Simulation summary

Calculations on bis(ethylcyclopentadienyl)ruthenium adsorbed on a full inhibitor layer of aniline (bound by aniline + OH* → C6H6N* + H2O; 4.6 per nm²), less one molecule per cell, on OH-covered m-HfO2(-111) (terminal hydroxyls: 2.3 nm⁻², bridging hydroxyls: 2.3 nm⁻²) (1.31 nm² periodic slab model) with rev-vdW-DF2//r²SCAN+rVV10 (remark: not checked against measurements) yield a molecular adsorption energy (negative if bound) of -0.71 eV.
Calculations on MoO2Cl2 adsorbed on a full inhibitor layer of 2,2,6,6-tetramethyl-3,5-heptanedione (enol) (bound by Hthd → C11H19O2* + ½ H2; 1.7 per nm²) on pristine TiN(100) (1.78 nm² periodic slab model) with optB88-vdW//r²SCAN+rVV10 (remark: not checked against measurements; it binds more strongly between the inhibitors; its electronic state is in doubt; the adsorbed precursor is ionized, so this holds only at about one per cell) yield a molecular adsorption energy (negative if bound) of -1.34 eV.
Calculations on (1,3-cyclohexadiene)(methylcyclopentadienyl)iridium adsorbed on a full inhibitor layer of (dimethylamino)trimethylsilane (bound by SiMe3(NMe2) + H* → SiC3H9* + C2H7N; 2.8 per nm²), less one molecule per cell, on a-SiO2 slab with 4.1 surface OH per nm² (1.45 nm² periodic slab model) with ωB97M-V//r²SCAN+rVV10 (remark: not checked against measurements; one patch of a glass that a learned potential made; the slab has a lower form) yield a molecular adsorption energy (negative if bound) of -0.81 eV.
With RPBE//r²SCAN+rVV10, we obtain for MoCl5 adsorbed on H/Co(0001) (θ = 1 ML, fcc hollows) (0.84 nm² periodic slab model) (remark: not checked against measurements; a structure isn't fully relaxed; the adsorbed molecule has a nearly broken bond) a molecular adsorption energy (negative if bound) of 0.71 eV.
Calculations on H2 adsorbed on a full inhibitor layer of trimethylamine (bound by NMe3 → C3H8N* + ½ H2; 3.4 per nm²) on bare tungsten(110) (1.48 nm² periodic slab model) with optB88-vdW//r²SCAN+rVV10 (remark: r2SCAN+rVV10 missed its lab check on layers' densities and losses) yield a molecular adsorption energy (negative if bound) of -0.06 eV.
Calculations on tricarbonyl(trimethylenemethane)ruthenium adsorbed on a full inhibitor layer of imidazole (bound by imidazole → C3H3N2* + ½ H2; 6.1 per nm²) on bare Cu(111) (1.48 nm² cell) with rev-vdW-DF2//r²SCAN+rVV10 (remark: not checked against measurements) yield a molecular adsorption energy (negative if bound) of -0.39 eV.
Calculations on tricarbonyl(trimethylenemethane)ruthenium adsorbed on a full inhibitor layer of (dimethylamino)dimethyl(octyl)silane (bound by SiMe2(nOct)(NMe2) → SiC12H28N* + ½ H2; 1.9 per nm²) on bare Ru(0001) (1.57 nm² cell) with rev-vdW-DF2//r²SCAN+rVV10 (remark: not checked against measurements; it binds more strongly between the inhibitors) yield a molecular adsorption energy (negative if bound) of -0.83 eV.